We ran GW (G0W0 from r2SCAN) on GaAlPAs [Pmm2] and found that its calculated direct band gap is 2.280 eV and its median energy of optical excitations is 5.279 eV.
When ordered Mg₀.₆Cd₀.₄S [R3m] is calculated with rev-vdW-DF2, the volume is 21 Å³/atom.
We ran MS-PBEl on Ti₂ZrRuN₄ [P-6m2] and found that its DOS within ~0.2 eV of EF is 0.756 states/eV per atom.
When OsGaO₄ [P2₁/c] is calculated with vdW-DF-cx, the DOS within ~0.4 eV of EF is 0.550 states/eV per atom.